With ωB97M-V/SMD//B3LYP-D4, we obtain for the second transition state in the aqueous cleavage of the Ge-Ge bond of Ge(GeH3)(OH)F-GeH3 (a cluster model of germanium) by water (3 further explicit waters, in pure water, associative path; at this point: Ge-Ge breaks) a Wiberg bond order between the central Ge and the leaving Ge of 0.07, a net atomic charge of the germanium centre from intrinsic atomic orbitals of 1.37 e and a leaving Ge atom charge (IAO) of -0.38 e.
Calculations on the first intermediate in the aqueous cleavage of the Ge-Ge bond of Ge(GeH3)(OH)F-GeH3 (a cluster model of germanium) by OH⁻ (3 further explicit waters, etchant at 1 mol/L, associative path; at this point: adduct) with ωB97M-V/SMD//B3LYP-D4 yield a Wiberg bond order between the central Ge and the leaving Ge of 0.93, a net atomic charge of the germanium centre from intrinsic atomic orbitals of 0.94 e and a leaving Ge atom charge (IAO) of 0.26 e.
With ωB97M-V/SMD//B3LYP-D4, we obtain for the first transition state in the aqueous oxidation of the Ge-Ge bond of Ge(OH)2F-GeH3 (a cluster model of germanium) by H2O2 (3 further explicit waters, etchant at 1 mol/L, multistep oxidation; at this point: Ge-O forms and H transfer) a Wiberg bond order between the central Ge and the leaving Ge of 0.90, a net atomic charge of the germanium centre from intrinsic atomic orbitals of 1.36 e, a leaving Ge atom charge (IAO) of 0.27 e and a Ge-O Wiberg bond order (forming bond) of 0.36.